According to r2SCAN, ScAlO3 [R3c] (-1% uniaxial strain along [1-100]) (remark: doubtful) has an electron band mass of 2.68 m0.

At the r²SCAN+D3(BJ) level, tetragonal HgCl [I4/mmm] (-1% (100) biaxial strain) shows an electron band mass of 0.54 m0.